Simulation summary

Formula, Space group, Theory, Remark, Bulk modulus divided by modulus of rigidity, v_l [km/s], Shear-wave speed c_s [km/s], Mean sound speed [km/s], Debye temperature [K], Theoretical minimum κ_L [W/m·K], expt.
Co2AlSi, P4/mmm, DFT (r2SCAN), "metallic, and in good metals electrons carry most of the heat", 1.75, 7.63, 4.34, 4.83, 650, 1.9, -
lanthanum rhodium palladium silicide (La2Rh2PdSi3), Amm2, DFT (r2SCAN), "metallic, and in good metals electrons carry most of the heat", 2.07, 5.39, 2.92, 3.26, 363, 0.87, -
potassium copper phosphide (K3Cu3P2), R-3m, DFT (r2SCAN), -, 2.18, 3.81, 2.04, 2.27, 238, 0.54, -
Hf2Mn3Al intermetallic, P63/mmc, DFT (r2SCAN), "metallic, and in good metals electrons carry most of the heat", 1.09, 4.80, 3.08, 3.39, 398, 0.95, -
BaSb2B4O12, C2/c, DFT (r2SCAN), -, 1.78, 5.76, 3.27, 3.63, 475, 1.3, -
copper selenide (Cu2Se), C2/m, r²SCAN+rVV10, -, 2.61, 3.26, 1.64, 1.84, 216, 0.57, "Cu2Se (α, Fm-3m): Debye temperature 235 K"
Mg4Au2Sn intermetallic, R-3m, DFT (r2SCAN), "metallic, and in good metals electrons carry most of the heat", 3.36, 3.45, 1.59, 1.80, 194, 0.49, -
yttrium platinum copper germanide (YPtCuGe2), I-4m2, DFT (r2SCAN), "metallic, and in good metals electrons carry most of the heat", 2.80, 4.46, 2.19, 2.46, 282, 0.73, -